Computed values

## Sr2MnMgO2Se2 (space group Cm)
PET-OMat-S (machine-learned potential) results
elastic Debye temperature: 290.2 K

## Br6MgSn (space group No. 148), (0001) plane strained biaxially by -1.5%
PBEsol results
remark: doubtful
static dielectric constant: 11.9

## AuFe4Zr (space group No. 216), -1.5% biaxial (001) strain at constant perpendicular cell length
r2SCAN results
remark: without LO-TO splitting
highest zone-center phonon frequency: 376 cm⁻¹

## Au2ZrAl (space group P4/mmm)
r2SCAN results
formation energy: -0.51 eV per atom

## AsCu3Fe3Sb2 (space group No. 174)
HSE06 results
remark: not the ground state
computed band gap: 0.00 eV

## BGa3In2N6 (space group No. 25)
r2SCAN+SOC results
computed band gap: 1.01 eV

## AlCHf2 (space group No. 160), in the Hf2GaC lattice
HSE03 results
density of states within about 0.2 eV of the Fermi level: 0.211 states/eV per atom
mean Fermi velocity: 6.777 10⁵ m/s

## Nb2PdSi2 (space group No. 71), uniaxial ε_[100] = +1.5%, ε_⊥ = 0
HSE06 results
remark: without LO-TO splitting
highest zone-center phonon frequency: 482 cm⁻¹

## Rb2KI3 (space group P-3m1)
HLE16 results
mean electronic relative permittivity: 2.215
long-wavelength refractive index (mean over directions): 1.488
birefringence (extraordinary less ordinary index): 0.002

## Sc3Ag2Zn (space group P4/mmm), on the lattice of Sc3Ni2Zn
PBEsol results
remark: without LO-TO splitting
highest zone-center phonon frequency: 268 cm⁻¹

## MoSi4W (space group No. 65)
PBEsol results
bulk modulus: 226 GPa

## S3Sn2Sr (space group No. 12)
LDA results
volume: 24.6 Å³ per atom

## As2BTi6 (space group No. 189)
HSE06 results
bulk modulus: 162 GPa

## Rb2S2ScSe2Y (space group No. 10)
r2SCANh results
volume: 27.5 Å³ per atom

## AlPt2Ta (space group No. 123)
HISS results
density of states within about 0.2 eV of the Fermi level: 0.467 states/eV per atom
mean Fermi velocity: 6.051 10⁵ m/s
elastic constant C11: 163.6 GPa
elastic constant C12: 308.9 GPa
elastic constant C13: 248.0 GPa
elastic constant C33: 267.1 GPa

## GaOPS3 (space group No. 1), -1.2% strain applied along the [001] axis
vdW-DF results
volume: 22.1 Å³ per atom